First-principles data

Within HSE06, the MgPt2Zn2Ga2(11-20) surface (R-3m) (6.5 Å thick layer) is found to have a computed band gap of 0.00 eV.

Ti8AgAuGa6 (I4/mmm) was studied in optB88-vdW, where its computed band gap equals 0.00 eV.

Within r2SCAN, Pt3O4 (platinum(II,IV) oxide) (Pm-3n) is found to have a computed band gap of 0.00 eV.

Within HSE06, the Pd2AgCuIn(11-20) surface (R3m) (7.2 Å thick layer) is found to have a computed band gap of 0.00 eV.

the TlCdSbCl6(11-20) surface (P312) (3.4 Å thick layer) was studied in PBEsol, where its computed band gap equals 2.37 eV.

LaIrGa3 (Fmm2) was studied in HSE06, where its computed band gap equals 0.00 eV.

ScZrIn (P63/mmc) was studied in PBEsol, where its computed band gap equals 0.00 eV.

the Hf4VN4(110) surface (I4/m) (19.5 Å thick layer) was studied in HSE06, where its computed band gap equals 0.00 eV.

Within HSE06, the MoNi5(100) surface (Cmmm) (7.1 Å thick layer) is found to have a computed band gap of 0.00 eV.

Within HISS, the Nb3Cr(110) surface (Fm-3m) (11.2 Å thick layer) is found to have a computed band gap of 0.00 eV.

The (110) surface of Ta3Mo (Imma) (7.9 Å film) was studied in HSE06, where its computed band gap equals 0.00 eV.

Within HSEsol, the Y2AgSe(110) surface (Cmcm) (3.9 Å thick layer) is found to have a computed band gap of 0.00 eV.

the HfZrSbAs(11-20) surface (P-6m2) (7.7 Å thick layer) was studied in HSE06, where its computed band gap equals 0.00 eV.

Within r2SCAN, RbClF6 (R-3) is found to have a computed band gap of 3.60 eV.

Within HSE06, the V2MoFe(110) surface (Fm-3m) (4.1 Å thick layer) is found to have a computed band gap of 0.00 eV.

ordered Sn0.25Ge0.75 (Imm2) was studied in HSE06, where its computed band gap equals 0.00 eV.